Calculated properties

r2SCAN meta-GGA run on apatite-type Ba₁₀P₆O₂₄S finished: shortest P–O bond length = 1.55 Å, shortest Ba–O bond length = 2.66 Å, shortest Ba–S bond length = 3.18 Å
r2SCAN meta-GGA run on hexagonal terbium trihydroxide finished: root-mean-square displacement of Tb along one axis at 0 K = 0.032 Å, root-mean-square displacement of O along one axis at 0 K = 0.061 Å, root-mean-square displacement of H along one axis at 0 K = 0.153 Å